First-principles data

HSE06 predicts that oxygen-vacancy–hydrogen complex near the interface of an amorphous Al₂O₃ film on amorphous InGaZnO₄ (5.1 Å from interface 1 on the amorphous Al₂O₃ side) (remark: one site in one model; a nearby site is lower; a lower state of another sort isn't counted; a lower structure may be missing; the passivant doesn't stay bonded at the defect; binding against interstitial H probably comes from the glass's unlike sites, not an attraction; not checked against measurements) has a binding energy (positive if bound) relative to interstitial H 5.2 Å into the amorphous Al2O3 (Fermi level at mid-gap of amorphous InGaZnO4) of 0.58 eV.